With PBEsol, we obtain for Nb2RuNi (P4/mmm, No. 123) (using the W2RuNi cell parameters) (remark: without LO-TO splitting) a top zone-centre optical mode of 301 cm^-1.

Calculations on Ba2AgAuO4 (C2/m) (+3.38% shear strain between [100] and [001]) with PBEsol (remark: without LO-TO splitting) yield a top zone-centre optical mode of 558 cm^-1.

Calculations on SrCaPt3Zn (R3m) (at 20 GPa) with HSE06 (remark: without LO-TO splitting) yield a top zone-centre optical mode of 300 cm^-1.

Calculations on ordered Cd0.25Hg0.75Te (R3m, No. 160) (under an applied pressure of 0.5 GPa) with r2SCAN (remark: without LO-TO splitting) yield a top zone-centre optical mode of 149 cm^-1.

With PBEsol, we obtain for ordered Mg0.5Zn1.5Ag (P6/mmm, No. 191) (remark: without LO-TO splitting) a top zone-centre optical mode of 269 cm^-1.

Calculations on GaCl2I (C2/m, No. 12) (under an applied pressure of 6 GPa) with r2SCAN+D3(BJ) (remark: without LO-TO splitting) yield a top zone-centre optical mode of 434 cm^-1.

Calculations on ordered Hf0.5Ti0.5Se2 (P2/m, No. 10) (-1% (100) biaxial strain) with r2SCAN+D3(BJ) (remark: without LO-TO splitting) yield a top zone-centre optical mode of 282 cm^-1.

Calculations on MoSi2-type Ti2Pd (I4/mmm, No. 139) (-4.5% (100) biaxial strain) with PBEsol (remark: without LO-TO splitting) yield a top zone-centre optical mode of 322 cm^-1.

With r2SCAN, we obtain for ZrWB4 (Immm) (remark: without LO-TO splitting) a top zone-centre optical mode of 852 cm^-1.

Calculations on WPtCd (P4/nmm, No. 129) (-1.5% (001) biaxial strain) with PBEsol (remark: without LO-TO splitting) yield a top zone-centre optical mode of 220 cm^-1.

With LDA, we obtain for LiTaIrAl (F-43m, No. 216) (remark: without LO-TO splitting) a top zone-centre optical mode of 457 cm^-1.

Calculations on MgCr2O5 (Cmcm) with PET-OMat-S (machine-learned potential) (remark: doubtful: it relaxed to a cell whose proportions differ from the given one's by over 8%; without LO-TO splitting) yield a top zone-centre optical mode of 856 cm^-1.